AMSET without the carriers' screening of phonons (r²SCAN's bands fitted to HSE06's, with spin-orbit coupling) gives Ca3Se4Sn in R-3m (temperature: 600, bands: hse06, carriers: holes, doping: 19) a Seebeck coefficient with 10¹⁹ holes per cm³ at 600 K by AMSET of 385 μV/K, a peak power factor with holes at 600 K by AMSET of 1.9 μW/(cm K²), a peak power factor with holes at 600 K by AMSET along the best axis of 3.4 μW/(cm K²), a ratio of the best axis's peak power factor with holes at 600 K by AMSET to the worst axis's at that doping of 55.4 and a peak figure of merit with holes at 600 K for an assumed lattice of 0.10.
AMSET without the carriers' screening of phonons (r²SCAN's bands fitted to HSE06's, with spin-orbit coupling) predicts that Bi2STe2 in R-3m has a Seebeck coefficient with 10¹⁹ holes per cm³ at 600 K by AMSET of 355 μV/K, a rate at which polar phonons scatter holes in the pure crystal at 600 K of 111.1 per ps and a share of polar phonons in the pure crystal's scattering of holes at 600 K of 75 %.
AMSET without the carriers' screening of phonons (r²SCAN's bands fitted to HSE06's, with spin-orbit coupling) predicts that Ge3LiSbTe5 in R3m has a Seebeck coefficient with 10¹⁹ holes per cm³ at 600 K by AMSET of 323 μV/K, a rate at which polar phonons scatter holes in the pure crystal at 600 K of 84.6 per ps, a share of polar phonons in the pure crystal's scattering of holes at 600 K of 82 % and a conductivity with 10¹⁹ holes per cm³ at 600 K by AMSET of 66 S/cm.
AMSET without the carriers' screening of phonons (r²SCAN's bands fitted to HSE06's, with spin-orbit coupling) predicts that Al2GaN3 in Cmc21 (temperature: 600, bands: hse06, carriers: holes, doping: 19) has a Seebeck coefficient with 10¹⁹ holes per cm³ at 600 K by AMSET of 456 μV/K, a peak power factor with holes at 600 K by AMSET of 9.4 μW/(cm K²), a peak power factor with holes at 600 K by AMSET along the best axis of 9.8 μW/(cm K²), a ratio of the best axis's peak power factor with holes at 600 K by AMSET to the worst axis's at that doping of 1.0 and a peak figure of merit with holes at 600 K for an assumed lattice of 0.38.
AMSET without the carriers' screening of phonons (r²SCAN's bands fitted to HSE06's, without spin-orbit coupling) gives Ag2Ga2SeS3 in C2 (temperature: 600, bands: hse06, carriers: holes, doping: 19) a Seebeck coefficient with 10¹⁹ holes per cm³ at 600 K by AMSET of 450 μV/K, a peak power factor with holes at 600 K by AMSET of 7.2 μW/(cm K²), a peak power factor with holes at 600 K by AMSET along the best axis of 8.3 μW/(cm K²), a ratio of the best axis's peak power factor with holes at 600 K by AMSET to the worst axis's at that doping of 1.4 and a peak figure of merit with holes at 600 K for an assumed lattice of 0.33.
AMSET without the carriers' screening of phonons (r²SCAN's bands fitted to HSE06's, with spin-orbit coupling) predicts that CuInMg2Se4 in I-42m (temperature: 600, bands: hse06, carriers: holes, doping: 19) has a Seebeck coefficient with 10¹⁹ holes per cm³ at 600 K by AMSET of 477 μV/K, a peak power factor with holes at 600 K by AMSET of 11.1 μW/(cm K²), a peak power factor with holes at 600 K by AMSET along the best axis of 12.7 μW/(cm K²), a ratio of the best axis's peak power factor with holes at 600 K by AMSET to the worst axis's at that doping of 1.6 and a peak figure of merit with holes at 600 K for an assumed lattice of 0.50.
AMSET without the carriers' screening of phonons (r²SCAN's bands fitted to HSE06's, with spin-orbit coupling) predicts that BiSiTe3 in P-31m has a Seebeck coefficient with 10¹⁹ holes per cm³ at 600 K by AMSET of 310 μV/K, a rate at which polar phonons scatter holes in the pure crystal at 600 K of 127.2 per ps, a share of polar phonons in the pure crystal's scattering of holes at 600 K of 92 % and a conductivity with 10¹⁹ holes per cm³ at 600 K by AMSET of 37 S/cm.
AMSET without the carriers' screening of phonons (r²SCAN's bands fitted to HSE06's, with spin-orbit coupling) predicts that STeZn2 in I-42d (temperature: 600, bands: hse06, carriers: holes, doping: 19) has a Seebeck coefficient with 10¹⁹ holes per cm³ at 600 K by AMSET of 381 μV/K, a peak power factor with holes at 600 K by AMSET of 9.8 μW/(cm K²), a peak power factor with holes at 600 K by AMSET along the best axis of 12.0 μW/(cm K²), a ratio of the best axis's peak power factor with holes at 600 K by AMSET to the worst axis's at that doping of 1.5 and a peak figure of merit with holes at 600 K for an assumed lattice of 0.37.
AMSET (r²SCAN's bands fitted to HSE06's, with spin-orbit coupling) gives Ga2Ru in Fddd (temperature: 600, bands: hse06, carriers: holes, doping: 19) a Seebeck coefficient with 10¹⁹ holes per cm³ at 600 K by AMSET of 205 μV/K, a peak power factor with holes at 600 K by AMSET of 63.5 μW/(cm K²), a peak power factor with holes at 600 K by AMSET along the best axis of 65.1 μW/(cm K²), a ratio of the best axis's peak power factor with holes at 600 K by AMSET to the worst axis's at that doping of 1.1 and a peak figure of merit with holes at 600 K for an assumed lattice of 0.74.
AMSET without the carriers' screening of phonons (r²SCAN's bands fitted to HSE06's, with spin-orbit coupling) gives Mg2N3Sb in C2/m (temperature: 600, bands: hse06, carriers: holes, doping: 19) a Seebeck coefficient with 10¹⁹ holes per cm³ at 600 K by AMSET of 547 μV/K, a peak power factor with holes at 600 K by AMSET of 21.4 μW/(cm K²), a peak power factor with holes at 600 K by AMSET along the best axis of 22.8 μW/(cm K²), a ratio of the best axis's peak power factor with holes at 600 K by AMSET to the worst axis's at that doping of 1.1 and a peak figure of merit with holes at 600 K for an assumed lattice of 0.94.